According to rigid-ion Morse (force field), NiCoO<sub>2</sub> (space group R-3m) ((0001)-plane biaxial strain: +3.6%) has a volume of 14.1 Å³ per atom.
According to GGA-PBEsol, Ti<sub>3</sub>Ru<sub>2</sub>CoAl<sub>3</sub> (space group P-62m) has a bulk modulus of 173 GPa.
At the PET-OMAD-S (machine-learned potential) level, Ga<sub>2</sub>AlSbTe<sub>3</sub> (space group Cm) shows a bulk modulus of 29 GPa.
At the r2SCAN+rVV10 level, CaMgIn<sub>2</sub>I<sub>6</sub> (space group Pm) shows an energy of formation of -1.32 eV per atom.
At the r²SCAN level, CdZn<sub>3</sub>Se<sub>3</sub>Te (space group P3m1) (uniaxially strained by +0.75% along [11-20]) shows an energy relative to the unstrained cell of 0.275 meV/atom and a uniaxial stress, positive in tension of 0.458 GPa.
At the HSE level, Nb<sub>6</sub>CN<sub>5</sub> (space group P-3m1) shows a density of states within about 0.4 eV of the Fermi level of 0.336 states/eV per atom.
At the GGA-PBEsol level, Ba<sub>2</sub>Sr<sub>2</sub>P<sub>2</sub>O (space group I4/mmm) (remark: without LO-TO splitting) shows a top optical phonon of 341 cm⁻¹.
Measurements on HgBr2 (Cmc21) find a band gap of 3.6 eV. According to HSE, HgBr<sub>2</sub> (space group P3m1) has a theoretical band gap of 2.39 eV.
At the HSE level, TiCu<sub>3</sub> (space group Pm-3m) (remark: doubtful) shows a volume of 13.6 Å³ per atom.
At the GGA-PBEsol level, AuPdSn (space group P4/nmm) shows a resistivity times mean free path, ρλ (along c) of 9.697 10⁻¹⁶ Ω m².
According to optB88-vdW, Sr<sub>2</sub>IrGaN (space group P4/mmm) has a density of states within about 0.2 eV of the Fermi level of 0.592 states/eV per atom.
According to PET-OMat-S (machine-learned potential), Ga<sub>3</sub>AlN<sub>2</sub>As<sub>2</sub> (space group R3m) (in the Ga<sub>3</sub>AlN<sub>2</sub>P<sub>2</sub> lattice) (remark: without LO-TO splitting) has a top optical phonon of 702 cm⁻¹.